PBEsol gives a sheet of NiFePBr (+1.6% uniaxial strain in its plane, at right angles to a shortest lattice vector, other dimensions held) (remark: without LO-TO splitting) a highest optical phonon frequency at Γ of 429 cm-1.

LDA gives the tantalum tungsten nitride Ta2WN3 (R32, rhombohedral) (remark: without LO-TO splitting) a highest optical phonon frequency at Γ of 588 cm-1.